According to r2SCAN, SrCaTe2O6 (space group P-1) has a maximum eigenvalue of the hole effective-mass tensor of 25.82 m₀, a VB1–VB2 splitting at the VBM of 0.06 eV, a minimum CB to CB+1 separation ΔE_min around the CBM of 0.03 eV, a smallest energy separation to the next band among states near the valence band maximum of 0.00 eV, an energy separation between the CBM and the opposite-spin conduction band edge of 0.00 eV and an energy separation between the VBM and the opposite-spin valence band edge of 0.00 eV.
At the PBE level, In3VSe4 (space group I-43m) shows a maximum eigenvalue of the hole effective-mass tensor of 1.62 m₀, a DOS effective mass m_d* for holes of 5.17 m₀, a VB1–VB2 splitting at the VBM of 0.32 eV, a smallest energy separation to the next band among states near the valence band maximum of 0.08 eV and a N_v*K* (electrons) of 5.2.
At the r2SCAN level, Al5CuSe8 (space group F-43m, No. 216) shows a maximum eigenvalue of the hole effective-mass tensor of 1.13 m₀, a VB1–VB2 splitting at the VBM of 0.31 eV, a minimum CB to CB+1 separation ΔE_min around the CBM of 0.14 eV, a smallest energy separation to the next band among states near the valence band maximum of 0.00 eV, an energy separation between the CBM and the opposite-spin conduction band edge of 0.00 eV and an energy separation between the VBM and the opposite-spin valence band edge of 0.00 eV.
According to PBE, SrCu2SiSe4 (space group I222) has a maximum eigenvalue of the hole effective-mass tensor of 0.75 m₀, a DOS effective mass m_d* for holes of 0.44 m₀, a VB1–VB2 splitting at the VBM of 1.37 eV and a smallest energy separation to the next band among states near the valence band maximum of 1.26 eV.